Computed values

At the HSE06 level, the neutral Se vacancy in Mo2SeTe3 (P3m1) (24-atom cell) (remark: doubtful) shows a total spin magnetic moment of the cell of 0.500 μ_B and a maximum site-projected spin moment of 0.195 μ_B.

According to PBEsol, a substitutional Ni impurity at the Cu site in Cu2In2SeS3 (C2) (1 in 8) has a total spin magnetic moment of the cell of 1.078 μ_B and a maximum site-projected spin moment of 0.622 μ_B.

At the PBE+D3(BJ) level, a neutral S-on-W antisite (site 2 of 3) in W3MoS4Te4 (P3m1) (36-atom cell) (remark: doubtful) shows a total spin magnetic moment of the cell of 0.291 μ_B and a maximum site-projected spin moment of 0.075 μ_B.

According to LDA, a neutral N vacancy (site 7 of 16) in Si9Ge3N16 (P1) (28-atom cell) has a total spin magnetic moment of the cell of 0.999 μ_B and a maximum site-projected spin moment of 0.230 μ_B.

At the PBEsol level, Ti substituting for Al in AlSb (P3m1) (1 in 18) shows a total spin magnetic moment of the cell of 0.998 μ_B and a maximum site-projected spin moment of 0.807 μ_B.

According to PBEsol, C substituting for N in wurtzite AlN (P63mc) (5.56% C) has a total spin magnetic moment of the cell of 0.998 μ_B and a maximum site-projected spin moment of 0.276 μ_B.

According to PBEsol, a substitutional Si impurity at the N site (next to 2 Ga, 2 Sc and 2 Y) in Sc2YGaN4 (Pmmm) (1 in 16) (remark: doubtful) has a total spin magnetic moment of the cell of 0.343 μ_B and a maximum site-projected spin moment of 0.032 μ_B.

According to r2SCAN, the neutral Al vacancy in ScAlO3 (R3c) (40-atom cell) has a total spin magnetic moment of the cell of 3 μ_B and a maximum site-projected spin moment of 0.511 μ_B.

At the PBEsol level, a substitutional F impurity at the O site (site 2 of 3) in Li3CrO4 (Pmn2_1) (6.25% F) (remark: doubtful: the moment doesn't fit the electron count, so bands are partly filled on this k-mesh) shows a total spin magnetic moment of the cell of 4.053 μ_B and a maximum site-projected spin moment of 1.721 μ_B.

According to PBEsol, a substitutional S impurity at the I site in a sheet of CdI2 (under +1% of biaxial strain in its plane, 7.14% S) has a total spin magnetic moment of the cell of 1 μ_B and a maximum site-projected spin moment of 0.346 μ_B.

According to r2SCAN0, a neutral Li interstitial in tetragonal spinel ZnMn2O4 (28-atom cell) (remark: not the ground state) has a total spin magnetic moment of the cell of 33 μ_B and a maximum site-projected spin moment of 4.299 μ_B.

At the r2SCAN level, a substitutional P impurity at the S site (next to 1 Mg and 3 Zn) in MgCdZn2S4 (R3m) (25% P) (remark: doubtful) shows a total spin magnetic moment of the cell of 0.306 μ_B and a maximum site-projected spin moment of 0.126 μ_B.

At the PW91 level, the neutral Co vacancy in CsCl-type CoFe (32-atom cell) shows a total spin magnetic moment of the cell of 69.44 μ_B and a maximum site-projected spin moment of 2.733 μ_B.

At the PBEsol level, a substitutional In impurity at the Si site in Mg2HfSiAs4 (I-4) (1 in 4) (remark: doubtful) shows a total spin magnetic moment of the cell of 0.326 μ_B and a maximum site-projected spin moment of 0.028 μ_B.

At the PW91 level, a neutral Si vacancy in diamond cubic Si (Fd-3m) (32-atom cell) (remark: doubtful: the moment doesn't fit the electron count, so bands are partly filled on this k-mesh) shows a total spin magnetic moment of the cell of 0.667 μ_B and a maximum site-projected spin moment of 0.099 μ_B.

According to PBEsol, the neutral As vacancy (site 1 of 3) in Al5P2As3 (Cm) (30-atom cell) has a total spin magnetic moment of the cell of 0.977 μ_B and a maximum site-projected spin moment of 0.043 μ_B.